compound & symmetry & case & functional & remark & result \\
\hline
parallel bilayer of ZnBr2 in the CdI2 structure on ZrSe2, stacking AbC–BcA & - & sites lettered from the bottom, anions in capitals, strained to a common lattice & optB86b-vdW & not checked against measurements & potential step ΔV (upper minus lower vacuum) 61.7 mV; rigid-layer shear mode frequency 12.0 cm-1; interlayer breathing mode of rigid layers 29.8 cm-1 \\
Co(CH3CH(CH2)NC(CH3)NCH(CH3)CH3) adsorbed on Co/Si-terminated CoSi(100) precovered with 15.4 Si per nm² & - & 1.56 nm² cell & optB88-vdW//rev-vdW-DF2 & the same calculation in rev-vdW-DF2 missed its lab check on clean surfaces; the surface itself rearranges; the layer rearranges into a higher form than its reference, and a lower one may exist; the layer is metastable & formation energy taking Co(s), CH4(g), NH3(g) and H2(g) as the reference states 4.48 eV \\
GaAs(110), with one OH on each top Ga and one H on each top As & - & band of the Ga-O stretch of OH bonded to Ga (4 modes per cell) at the reacting site after the step O-H* + MoO2Cl2 → O-MoO2Cl* + HCl, 1.4 nm² cell & PBEsol & the product may have lower forms & intensity-weighted band center in the harmonic approximation 614 cm-1 \\
a-In–Ga–Zn–O with cation ratio In:Ga:Zn = 1:1:4 & - & Ga atom (neighbours O at 1.80, 1.81, 1.83 and 1.84 Å; nearest metal Zn at 2.99 Å), defect-free, quenched sample 5 & r2SCAN & not checked against measurements; a learned potential made the glass & initial-state contribution to the Ga 1s binding energy shift from the average over Ga atoms in the defect-free film -0.32 eV \\
bixbyite In2O3 & - & Ga substitutional on In adjacent to F at an interstitial site, in its lowest form at each charge & r2SCAN & the supercell may bias an open shell's anisotropy; not checked against measurements & min. slope of formation energy vs. (001) biaxial tensile strain across orientational variants of the defect, charge 0 -18 meV/%; maximum dE_f/dε over defect orientations for biaxial tensile strain in the (001) plane, charge state 0 29 meV/%; lowest slope of formation energy vs. tensile strain among defect orientations, uniaxial stress along [110], charge 0 -56 meV/%; highest slope of formation energy vs. tensile strain among defect orientations, uniaxial stress along [110], charge 0 44 meV/% \\
ordered Mg0.5Zn0.5Se & P-4m2, tetragonal & Ru at an interstitial site, an ordered alloy & HSE06 & a lower state may be missing; less sure for a partly filled d or f shell; the host's gap may be too narrow; this method missed its lab check & (2+/+) thermodynamic transition level above the valence band edge 1.18 eV; (2+/+) thermodynamic transition level below the conduction band edge 1.76 eV; (+/0) thermodynamic transition level above the valence band edge 1.98 eV; donor ionization energy (+/0) 0.96 eV \\
SiHI2 on the Si-terminated (111) facet of TiSi2 (C54 structure) after preadsorption of 3.7 N(CH3)2 per nm² & - & 1.36 nm² cell & rev-vdW-DF2 & the layer rearranges into a higher form than its reference, and a lower one may exist & q_ads (Bader) -0.57 e; work-function difference between the surface with and without the adsorbate 0.77 eV; highest harmonic wavenumber of the adsorbate 2122 cm-1 \\
MgZn7Se8 & F-43m & Bi on Se's site, an ordered alloy, on the 16e site with 4 Zn neighbours at a mean 2.47 Å & r2SCAN & - & Q_Bader(Bi), q = +1 -0.12 e; Q_Bader(Bi), q = 0 -0.34 e; Q_Bader(Bi), q = -1 -0.53 e \\
a-InZnO (In:Zn = 1:2) & - & In atom (bonded to 5 O at 2.07 to 2.51 Å), defect-free, quenched sample 6 & r²SCAN with semicore states & such values missed their lab check, which had only other elements; a learned potential made the glass & indium-115 quadrupolar coupling C_Q -156 MHz \\
Sc(N(CH3)2)3 adsorbed on Al/Sc-terminated Al3Sc(111) precovered with 3.4 N(CH3)2 per nm² & - & 2.03 nm² cell & RPBE//rev-vdW-DF2 & the same calculation in rev-vdW-DF2 missed its lab check on clean surfaces; the layer rearranges into a higher form than its reference, and a lower one may exist; an adsorbed state may be short-lived & adsorption energy E_ads (negative = bound) 2.16 eV; ΔΔE_ads vs. clean surface (positive = weaker binding) 2.90 eV \\
zircon-type ZrSiO4 & - & La substitutional on Zr adjacent to a La substitutional on Zr, charge +2, spin 2, about C2 symmetry, nucleus: O with 1 Si at 1.60 Å, 1 Zr at 2.15 Å and 1 La at 2.46 Å, 2.4 Å from the atom with the most spin, mean of 2 alike & r²SCAN on HSE06 geometries & the defect's images may have set the spin's place & ¹⁷O quadrupole coupling constant 3.58 MHz; site spin magnetisation (Voronoi-cell integration) 0.122 electrons \\
capacitor stack at 0 V (film: wurtzite AlN (0001), both electrodes: Ru (0001)) & - & 8 cation planes thick, hcp Ru strained to fit the film, abrupt single-domain model, with 1/3 N added for each outermost cation at its top interface, polarized toward the top interface, at the interface that the polarization points away from & r²SCAN+rVV10 & not checked against measurements & interplanar distance from the film's interfacial cation layer to the nearest electrode plane 2.64 Å; interface-plane rumpling on the electrode side 0.07 Å; σ_Bader (electrode half next to the interface) 2.94 e/nm²; avg. Bader charge, outermost film N -2.08 e; height of the film's outermost N atom relative to its last cation plane 0.58 Å \\